Simulation summary

a cubic PtSbTe(100) slab (space group P213) was studied in r2SCAN+rVV10, where its surface energy equals 0.60 J/m². Within DFT (r2SCAN), a hexagonal TaMnSi(120) slab (space group P-62m) is found to have a surface energy of 2.70 J/m². a cubic Ca4Sb2Te(111) slab (space group Fd-3m) was studied in r2SCAN+rVV10, where its surface energy equals 0.73 J/m². Within r2SCAN+rVV10, a chalcopyrite MgSnAs2(211) slab is found to have a surface energy of 0.84 J/m².